Computed values

We ran PBEsol on tetragonal (P42/nmc) Hf0.5Zr0.5O2 with Ce on 12.5% of the cation sites (clamped to the polar phase's (111) plane at 0% biaxial strain, in its own lowest orientation, one quasi-random Hf14Zr14Ce4O64 cell) (remark: not checked against measurements; the tetragonal cell is distorted, and is tetragonal only on average) and found that its smallest of the three pseudocubic lattice parameters is 5.111 Å, its intermediate edge length of the pseudocubic cell is 5.123 Å and its longest edge of the pseudocubic cell is 5.204 Å.
When the reaction Ti(CH3CH(CH2)CH3)Cl3* + H* → TiCl3* + CH3CH(CH3)CH3* on Al-terminated Al3Ti(110) is calculated with rev-vdW-DF2 (remark: this method missed its lab check), the E_act vs. separately adsorbed reactants is 0.81 eV.
We ran HSE06+rVV10 on r2SCAN+rVV10 geometries on one Sn adatom on free-standing monolayer 1H-MoS2 with a 21.8° pentagon-heptagon tilt boundary containing Mo-Mo bonds (remark: the same calculation in r2SCAN+rVV10 missed its lab check) and found that its E_bind at the most favourable binding site, free-atom reference, positive when bound is 3.98 eV, its E_TS (through-sheet penetration, free atom = 0) is -1.46 eV, its energy relative to an adatom on the pristine sheet at its deepest site is -2.83 eV and its E_TS for penetration vs. adatom on the pristine sheet is -0.30 eV.
When W on Ge's site in rutile GeO2 (space group P42/mnm) (in its lowest form at each charge) is calculated with r2SCAN (remark: the supercell may bias an open shell's anisotropy; not checked against measurements), the lowest principal value of the defect elastic dipole, q = +1, Fermi energy at the valence-band maximum (expansion positive) is 7.0 eV, the second-largest principal value of the elastic dipole tensor P_ij at q = +1 with the Fermi level at the valence band edge (positive sign for expansion) is 8.2 eV and the P_max(q = +1, E_F = E_VBM), largest eigenvalue of the elastic dipole tensor (positive = expansion) is 16.3 eV.
We ran r2SCAN on an In atom (neighbours O at 2.12, 2.14, 2.16, 2.16, 2.25 and 2.33 Å; nearest metal Ga at 3.08 Å; 4.63 Å from the defect) at an O vacancy (charge +1; the missing O was bonded to 1 In, 1 Ga and 1 Zn; nearest metals Ga at 1.7 Å, In at 2.2 Å, Zn at 3.0 Å, Zn at 3.4 Å and Zn at 3.8 Å) in amorphous InGaZnO4 of low density (5.24 g/cm³) (remark: not checked against measurements; a learned potential made the glass; this method's Ga and In couplings were 30 to 70% too small in two measured radicals; the isotropic part lacks core polarization; this form is never the stable one in HSE06) and found that its isotropic hyperfine interaction with the indium-115 nucleus is -20.2 MHz, its ¹¹⁵In A-tensor principal value (smallest by absolute value) is -19.9 MHz, its intermediate-magnitude principal value of the ¹¹⁵In hyperfine tensor is -20.0 MHz and its ¹¹⁵In HFCC (largest-magnitude principal component) is -20.6 MHz.
We ran r2SCAN on the recoil ejection of Cl from the surface of (110) surface of tungsten, initially bare, with 10.6 chlorine atoms added per square nanometer (kick along the outward normal to the Cl atom, which has 1 Cl-W bond to the surface and is outermost, 0.85 nm² cell at 0 K) (remark: this method missed its lab check on differences between elements' cohesive energies) and found that its energy cost of removing a neutral chlorine atom with all atomic positions fixed is 3.61 eV.
We ran RPBE on rescaled r2SCAN geometries on a free-standing (001) nanofilm (thickness 1.17 nm) of TaAs (tantalum arsenide) (space group I41md, no. 109) (8 atomic layers, unlike faces with the top one Ta-terminated, 300 K, current along the less conductive in-plane <100> axis) (remark: not checked against measurements; a lower magnetic state may have been missed) and found that its Sharvin conductance per unit width with E_F shifted by -0.2 eV is 6.03 G₀/nm, its Sharvin conductance per unit width with E_F shifted by -0.1 eV is 4.98 G₀/nm, its Sharvin conductance per unit width with E_F shifted by +0.1 eV is 3.63 G₀/nm and its Sharvin conductance per unit width with E_F shifted by +0.2 eV is 3.90 G₀/nm.
When an In atom (bonded to 6 O; 2.94 Å from the defect) at interstitial H (charge +1; as a hydroxyl; nearest metals Ga at 2.4 Å, Ga at 2.4 Å, In at 2.9 Å, In at 3.1 Å and Ga at 3.1 Å) in amorphous In-Ga-Zn oxide (In:Ga:Zn = 2:2:1) is calculated with r2SCAN (remark: such values missed their lab check, which had only other elements; a learned potential made the glass), the indium-115 quadrupolar coupling C_Q is -141 MHz and the electric-field-gradient (EFG) asymmetry η is 0.76.
We ran harmonic transition-state theory on optB88-vdW//rev-vdW-DF2 on the reaction Ir(cod)(Cp)* + H* → Ir(cod)* + CpH* on Ir(111) (cod: 1,5-cyclooctadiene) (remark: the same calculation in rev-vdW-DF2 missed its lab check on barriers; the path may rise further; only an estimate, as no saddle converged) and found that its log10 k_fwd (s⁻¹ per site, unit coverages) at 200 °C is -1.5, its log10 k_fwd (s⁻¹ per site, unit coverages) at 300 °C is 1.0, its log10 k_fwd (s⁻¹ per site, unit coverages) at 400 °C is 2.8 and its log10 of the site-normalized backward rate constant in s⁻¹ at unit coverages, 300 °C is -18.8.
We ran r2SCAN ΔSCF on a Ga atom (neighbours O at 1.82, 1.85 and 1.87 Å; H at 1.55 Å; nearest metal Ga at 3.10 Å; 1.55 Å from the defect) at an O vacancy holding two H (charge 0; as two H on metals; the missing O was bonded to 2 Ga and 2 Zn; nearest metals Zn at 1.8 Å, Ga at 2.0 Å, Ga at 2.1 Å, Zn at 2.3 Å and Ga at 3.3 Å) in amorphous oxide of Ga and Zn in the atomic ratio 5:1 (remark: not checked against measurements; a learned potential made the glass) and found that its Ga 2p chemical shift in binding energy, referenced to the average of all Ga sites in the defect-free film is -0.27 eV.
When the Pb_Ga defect in monoclinic Ga2O3 (on the 4i site with 6 O neighbours at a mean 2.00 Å) is calculated with DD-RSH-CAM, the nearest-neighbour distance d_NN of Pb (neighbour: O), charge +1 is 2.08 Å, the magnitude of the Pb displacement from its lattice site for defect charge +1 is 0.04 Å, the nearest-neighbour distance d_NN of Pb (neighbour: O), charge -1 is 2.28 Å and the magnitude of the Pb displacement from its lattice site for defect charge -1 is 0.24 Å.
We ran PBEsol ΔSCF on r2SCAN+rVV10 geometries on a C atom (in a molecule with no bond to the surface; bonded to 3 H and C) of intact adsorbed butanal on SiO2(101) (α-cristobalite, single SiOH: 4.9 nm⁻²) (coverage 0.61 per nm²) (remark: its lab check passed, but had no case like this; at best metastable, as a reacted form is lower) and found that its C 1s BE (vs. E_vac of the adsorbate-free surface, one-point calibration to experiment) is 290.42 eV.
We ran RPBE//r2SCAN+rVV10 on the reaction Zr* + 4 F* + 3 CH4(g) → Zr vacancy + ZrF(CH3)3(g) + 3 HF(g) at a top Zr atom (originally bonded to already come out onto the surface, 6.4 Å from its site, and has 6 F) on fluorinated monoclinic ZrO2(-111), with 18.0 F per nm² (in a rebuilt form of the surface, 1.33 nm² cell) (remark: r2SCAN+rVV10 missed its lab check on which materials etch; the surface has many rebuilt forms, and lower ones may exist; the surface is metastable, as it has a lower form) and found that its ΔE_rxn per atom removed (overall reaction) is 8.15 eV.
When the Sb_Be defect in wurtzite BeO (space group P63mc, no. 186) (charge +1, no free-carrier scattering, 1e20 defects/cm³) is calculated with PBEsol (partly with r2SCAN force constants) + T-matrix and Boltzmann transport (remark: the same calculation in r2SCAN missed its lab check on dopants that give free carriers; the defect's scattering is probably a little low), the average inverse phonon lifetime due to defects at 3 THz is 330 ns⁻¹, the average inverse phonon lifetime due to defects at 4 THz is 71 ns⁻¹, the average inverse phonon lifetime due to defects at 6 THz is 71 ns⁻¹, the average inverse phonon lifetime due to defects at 8 THz is 120 ns⁻¹, the average inverse phonon lifetime due to defects at 12 THz is 160 ns⁻¹ and the average inverse phonon lifetime due to defects at 16 THz is 190 ns⁻¹.
When the gas-phase reaction Zr(OiPr)4 → Zr(OH)(OiPr)3 + propene is calculated with r2SCAN-D4//PBE0-D3(BJ) (remark: not checked against measurements), the ΔH‡ (298 K), one step is 245.0 kJ mol⁻¹.
We ran rev-vdW-DF2//r2SCAN+rVV10 on the reaction Ti(NMe2)4 → Ti(NMe2)3* + NMe2* (Ti(NMe2)4 = tetrakis(dimethylamido)titanium) on clean molybdenum (110) surface (1.12 nm² cell) (remark: r2SCAN+rVV10 missed its lab check on barriers) and found that its activation barrier from the adsorbed state is 0.47 eV and its energy of the transition state with respect to the separated reactants is -2.63 eV.
When a suspended 0.44 nm diameter [110]-oriented nanowire of RhSi (rhodium silicide) (space group P213, no. 198) (8 atoms per repeat, as Rh4Si4) is calculated with r2SCAN (remark: not checked against measurements; partly reconstructed from the ideal cut), the per-atom excess energy E_exc vs. bulk (0 K) is 1.459 eV/atom and the energy relative to bulk, normalised to the nominal surface area (T = 0 K) is 2.02 J/m².
When a coherent epitaxial Ni film on Co(0001) is calculated with r2SCAN+rVV10, the biaxial misfit strain relative to the film's own fcc (111) plane (tensile positive) is 0.5 %.
We ran r2SCAN ΔSCF on r2SCAN+rVV10 geometries on a surface Al atom (bonded to 3 O, and to Cl of the adsorbate; 0.2 Å below the adsorbate-free surface's top heavy atom) beside reacted TiCl4 (split into Cl3Ti (on Al and O) and Cl (on Al)) on bare amorphous Al2O3 substrate (coverage 0.90 per nm²) (remark: its lab check passed, but had no case like this; one small patch, and a learned potential made the glass; other products may be lower) and found that its E_B(Al 2p3/2) − E_B(substrate Al 2p3/2) is 0.42 eV, its initial-state contribution to the Al 2p3/2 core-level shift relative to the substrate peak is 0.33 eV and its final-state contribution to the Al 2p3/2 core-level shift relative to the substrate peak is 0.09 eV.
When the gas-phase dissociative ionization e⁻ + TiHCl2 → TiHCl⁺ + Cl + 2 e⁻ is calculated with B2GP-PLYP-D3(BJ)//ωB97X-D3(BJ) (remark: not checked against measurements), the thermochemical threshold at 0 K is 12.47 eV.
When the gas-phase ion-pair formation e⁻ + Nb(NtBu)F3 → NbF3⁻ + NtBu⁺ (rearranged) + e⁻ is calculated with ωB97M-V//ωB97X-D3(BJ) (remark: not checked against measurements; a ground state's spin is unsure), the thermochemical threshold at 0 K is 10.45 eV.
When the reaction Ni* + 2 Cl* + C2H6(g) → Ni vacancy + NiCl(C2H5)(g) + HCl(g) at a top Ni atom (originally bonded to 5 Cl) on (10-14) facet of NiCl2 (1.44 nm² cell) is calculated with ωB97M-V//r2SCAN+rVV10 (remark: r2SCAN+rVV10 missed its lab check on which materials etch; another spin state is close in energy), the ΔE_rxn per atom removed (overall reaction) is 5.35 eV.
When the (Vac_O–Vac_Hf) defect complex in baddeleyite-type HfO2 (charge -1, spin 1/2, on the O site with 3 Hf at a mean 2.08 Å, about C1 symmetry, nucleus: O with 4 Hf at 2.14 to 2.26 Å, 2.74 Å from the atom with the most spin) is calculated with HSE06 (remark: this charge is never the stable one), the isotropic hyperfine parameter a for ¹⁷O is -5.80 MHz, the anisotropic ¹⁷O hyperfine coupling constant b (A∥ = a + 2b) is -3.51 MHz, the C_Q(¹⁷O) is -0.77 MHz, the EFG asymmetry (V_xx − V_yy)/V_zz is 0.58, the Voronoi spin population of the atom is 0.018 electrons and the s contribution to the site's PAW-sphere spin magnetisation is 0.001 electrons.
When the gas-phase ion-pair formation e⁻ + 1,4-C6H4(NH2)2 → C6H7N2⁺ (SMILES [NH]c1ccc(N)cc1) + H⁻ + e⁻ (parent molecule: 1,4-diaminobenzene) is calculated with PBE0-D3(BJ)//ωB97X-D3(BJ) (remark: not checked against measurements), the thermochemical threshold at 0 K is 9.69 eV.
We ran r2SCAN+rVV10 on the band of the bend of SiH bonded to three Si (4 modes per cell) at the reacting site before the step PH3(g) → PH2* + H* (at two bonded surface atoms (bare Si and bare Si)) on otherwise hydrogen-covered silicon (110) face (1.3 nm² cell) and found that its ω_harm (lowest mode of the band) is 617 cm⁻¹ and its harmonic wavenumber of the highest mode in the band is 636 cm⁻¹.
When the decomposition of surface-bound SiF3N(CH3)2 to surface-bound N(CH3)2 and SiF3 on silicon-terminated CoSi2(111) is calculated with r2SCAN+rVV10//rev-vdW-DF2 (remark: not checked against measurements), the ΔE_rxn (species adsorbed separately) is -0.86 eV.
When the reaction Ru(CH2CHCH2)2(cod)* → Ru(CH2CHCH2)2* + cod* on Ru(0001) (cod: 1,5-cyclooctadiene) is calculated with harmonic transition-state theory on optB88-vdW//rev-vdW-DF2 (remark: the same calculation in rev-vdW-DF2 missed its lab check on barriers; it probably has a faster way to split; only an estimate, as no saddle converged), the log10 k_fwd (s⁻¹) at 200 °C is -1.0, the log10 k_fwd (s⁻¹) at 300 °C is 1.8, the log10 k_fwd (s⁻¹) at 400 °C is 3.7, the log10 of the site-normalized backward rate constant in s⁻¹ at unit coverages, 300 °C is -18.6 and the common logarithm of the reaction probability per molecule striking the surface from the gas at 300 °C is -2.5.
When the Na_Ni defect in intermetallic NiAl (space group Pm-3m, no. 221) is calculated with PBEsol on r2SCAN geometries (remark: not checked against measurements), the E_sol(Na), μ_Na = E_bulk(Na), μ_Ni = E_bulk(Ni) is 3.37 eV.
When the As_Ga defect in CuAu-I ordered In0.5Ga0.5As (In and Ga in alternate (001) planes (the real alloy is mostly random), charge 0, atom: As with 4 As at 2.58 to 2.63 Å, part of the defect) is calculated with PBEsol ΔSCF on r2SCAN geometries (remark: such values missed their lab check; one k-point can split like atoms by about 0.3 eV; less sure, as charge may have moved towards the hole), the As 3d core-level binding energy shift from the defect-free crystal is 0.96 eV.
When interstitial oxygen at the coincidence interface joining the (110) face of tetragonal MoSi2 to the nitrogen-terminated (0001) face of TaN in the WC structure (one solute atom per 0.71 nm², matched at 4:9 surface cells, rotated by 0.1°, TaN strained by 2.8% and 2.5%) is calculated with PBEsol (remark: the same calculation in r2SCAN missed its lab check; an idealized interface, with no sites tried inside the TaN; the fracture surfaces are metastable), the Rice-Wang embrittlement energy per solute atom, signed negative for embrittlers and positive for cohesion enhancers, solute ending up on the TaN fracture surface is -0.58 eV.
We ran r2SCAN on an O vacancy in the near-interface region of SiO2 on strained Si0.75Ge0.25(001) (matched to Si) (4.5 Å into the amorphous SiO2 from interface 2, at a site bonded to 2 Si, Fermi level at the VBM of Si0.75Ge0.25, against O2 molecules) (remark: one site in one model; not converged with the cell's size; not checked against measurements) and found that its formation energy of the defect with charge q = +2 is 8.63 eV.
When an added fluorine atom in amorphous Ru50Ta50 (in one cell, at the most stable site, with nearby atoms Ta 2.15, Ta 2.16, Ru 2.28, Ta 2.28, Ta 2.68 Å away, without zero-point energy) is calculated with RPBE on rescaled r2SCAN geometries (remark: not checked against measurements; a learned potential made the glass), the ΔE_sol per atom from F2(g) at the lowest-energy site is -1.33 eV.